DFT results

Task: estimate the PBE+D3(BJ) result for BiSbSeTe$_2$ in R3m.
Answer: lattice parameter a 4.243 Å and unit-cell edge length c 29.50 Å

Task: estimate the PBE result for a two-dimensional crystal of Bi$_2$Sb$_4$Se$_6$Te$_3$.
Answer: ionization potential (IP) 5.27 eV

Q: What does PBEsol give for Mo substituting for Nb in LiNbF6 in R-3 (1 in 4)?
A: The lattice parameter a is 5.514 Å, the unit-cell edge length c is 13.49 Å, the average distance from the dopant site to its 6 nearest neighbors is 1.888 Å and the lattice volume change on a per-atom basis is -0.149 %.

Task: estimate the PBE result for the MnIrB$_4$(110) surface in Pmm2 (d$_{slab}$ = 9.7 Å) (remark: doubtful).
Answer: vacuum work function 5.22 eV

Q: What does r2SCAN give for Al$_3$In$_3$WO$_{12}$ in R3 (remark: doubtful)?
A: The hole conductivity effective mass (directional harmonic mean) is 6.895 m0 and the mixing enthalpy with respect to R$\bar{3}$ Al$_6$WO$_{12}$ and R$\bar{3}$ In$_6$WO$_{12}$ is 53.91 meV atom⁻¹.

Task: estimate the PET-OMAD-S (machine-learned potential) result for PbCdTe$_2$ in Pmn2$_1$ (remark: doubtful: it relaxed to a cell whose proportions differ from the given one's by over 8%).
Answer: heat of formation -0.30 eV/atom

Q: What does PBE give for the anti-CdCl2-type Cs$_2$O(11$\bar{2}$0) surface (d$_{slab}$ = 4.1 Å)?
A: The E$_{vac}$ − E$_{CBM}$ is 1.30 eV.
When Cs2O (R-3m) is measured, the electron affinity is 0.6 eV.

Q: What does PBE give for β-quartz SiO$_2$?
A: The lattice parameter a is 5.107 Å, the unit-cell edge length c is 5.588 Å, the theoretical density is 2.371 g/cm3, the average nearest-neighbor distance ⟨d$_{NN}$⟩ is 1.623 Å and the average distance from Si to its 4 nearest neighbors is 1.623 Å.
As measured, SiO2 (P6422) has a = 5.01, c = 5.446 Å (β-quartz) and a density of 2.53 g/cm³ (β-quartz).